Simulation summary

crystal; symmetry; case; functional; remark; maximum stable charge state, q_max [e]
ZrSiO4 (zirconium silicate); I41/amd, #141; interstitial titanium atom; DD-RSH-CAM; "a lower state may be missing; a further charge may be stable; this method missed its lab check"; 4